Si(100)-(2×1):H with one H on each dimer atom, etch step (*Si)2(*SiH)SiF + HF(g) + HF(g) → (*Si)(*SiH)SiF2 + *SiH + HF(g) (HF breaking the Si-Si back bond, with a second HF as the proton's relay), surface unit cell of 1.18 nm²; transition-state theory on HSE06-D3(BJ)//r2SCAN+rVV10 (remark: r2SCAN+rVV10 missed its lab check on barriers); common logarithm of the elementary-step rate constant in s⁻¹ at 25 °C, referenced to the adsorbed state -11.9; common logarithm of the elementary-step rate constant in s⁻¹ at 250 °C, referenced to the adsorbed state -1.6; common logarithm of the elementary-step rate constant in s⁻¹ at 600 °C, referenced to the adsorbed state 3.9
hydroxylated α-cristobalite SiO$_2$(101) with 4.9 single silanols per nm², reaction O-SiH2(NEt2)* → O-SiH3* + EtN=CHMe (β-hydride elimination; following O-H* + SiH2(NEt2)2 → O-SiH2(NEt2)* + HNEt2; the grafted Si is bonded to one O of the surface), surface cell area 1.63 nm²; transition-state theory on RPBE//r2SCAN+rVV10 (remark: not checked against measurements; a lower path may exist); base-10 logarithm of the barrier-crossing rate constant in s⁻¹ at 100 °C -20.7; base-10 logarithm of the barrier-crossing rate constant in s⁻¹ at 200 °C -13.7; base-10 logarithm of the barrier-crossing rate constant in s⁻¹ at 300 °C -9.1; base-10 logarithm of the barrier-crossing rate constant in s⁻¹ at 400 °C -5.8
H/Si(001)-(2×1), H-covered everywhere but the reaction site, reaction F* + H* → HF(g) (recombinative desorption) at the two atoms of one dimer (Ge-F and Ge-H), surface cell area 2.36 nm²; transition-state theory on ωB97M-V//r2SCAN+rVV10 (remark: r2SCAN+rVV10 missed its lab check on barriers); base-10 logarithm of the barrier-crossing rate constant in s⁻¹ at 400 °C -1.5; base-10 logarithm of the barrier-crossing rate constant in s⁻¹ at 600 °C 1.9; base-10 logarithm of the barrier-crossing rate constant in s⁻¹ at 800 °C 4.0; base-10 logarithm of the barrier-crossing rate constant in s⁻¹ at 1000 °C 5.5
β-Si$_3$N$_4$(0001) surface with 6.0 NH$_2$/nm² and 6.0 NH/nm², reaction N-InMe2* + NH3 + NH3 → N-InMe(NH2)* + CH4 + NH3 (co-reactant's ligand exchange; following N-H* + InMe3 → N-InMe2* + CH4; the grafted In is bonded to one N and two NH2 of the surface), surface cell area 1.50 nm²; transition-state theory on ωB97M-V//r2SCAN+rVV10 (remark: r2SCAN+rVV10 missed its lab check on barriers); log k (base 10, s⁻¹) referenced to the adsorbed state, T = 100 °C -5.4; log k (base 10, s⁻¹) referenced to the adsorbed state, T = 200 °C -1.5; log k (base 10, s⁻¹) referenced to the adsorbed state, T = 300 °C 1.0; log k (base 10, s⁻¹) referenced to the adsorbed state, T = 400 °C 2.8